First-principles data

1. Ga₂BaTe₄ [Cccm]: r2SCAN mean electron effective mass 0.27 electron masses
2. GaAuNi₂ [Fm-3m]: PBEsol lowest optical phonon at the zone centre (negative if imaginary) 150.4 cm⁻¹
3. NiCoTe₂O₂ [P4mm], (001) plane strained biaxially by +1.2%: r2SCAN (remark: doubtful; without LO-TO splitting) highest zone-center phonon frequency 530 cm⁻¹
4. NiPtSi [P3m1]: MACE-MPA-0 (machine-learned potential) lowest optical phonon at the zone centre (negative if imaginary) 88.78 cm⁻¹
5. Zn₂Ba₂AsSbF₂ [P4mm], uniaxial [100] strain of -1.5%: PBEsol volume 22 Å³ per atom
6. W₃Al [P4/mmm]: PBEsol density of states within about 0.2 eV of the Fermi level 0.812 states/eV per atom, mean Fermi velocity 4.704 10⁵ m/s
7. Ba2ZrSnO6 [I4/m]: PET-OMAD-S (machine-learned potential) shear modulus (Hill average) 89.81 GPa, Young's modulus (Hill average) 225.0 GPa, elastic constant C11 269.0 GPa, elastic constant C12 98.93 GPa, elastic constant C13 86.65 GPa, elastic constant C33 282.1 GPa
8. SnLiF₃ [R3m]: r2SCAN (remark: doubtful: two programs disagree under PBEsol) volume 13 Å³ per atom
9. RuCaSi₂ [P4/mmm]: PET-OMAD-S (machine-learned potential) (remark: without LO-TO splitting) highest zone-center phonon frequency 369 cm⁻¹
10. Zn₅Ba [P6/mmm]: PBEsol volume 20 Å³ per atom
11. LiAlS₂ (lithium aluminum disulfide) [P-4m2]: PET-MAD-S 1.6+D3(BJ) (machine-learned potential) shear modulus (Hill average) 26.11 GPa, Young's modulus (Hill average) 67.36 GPa, elastic constant C11 118.7 GPa, elastic constant C12 13.54 GPa, elastic constant C13 35.94 GPa, elastic constant C33 75.84 GPa
12. AgYTe₂ [P-42₁m]: r2SCAN volume 30 Å³ per atom
13. Sn₂NaKCl₆ [R3]: r2SCAN lowest optical phonon at the zone centre (negative if imaginary) 41.73 cm⁻¹, mean electronic relative permittivity 3.004, long-wavelength refractive index (mean over directions) 1.733, birefringence (extraordinary less ordinary index) -0.027
14. Co₂ZnTi₃ [P4/mmm]: PET-OMat-S (machine-learned potential) bulk modulus 138 GPa
15. Al6As5Sb [P3m1], +3% biaxial strain in the (0001) plane, other dimensions held: r2SCAN mean distance to the nearest neighbour 2.499 Å, shortest distance from Al to its first shell of neighbours 2.481 Å, longest distance from Al to its first shell of neighbours 2.688 Å
16. BiLuO₃ [R-3], same cell size and shape as LaBiO₃: TASK calculated band gap 4.3 eV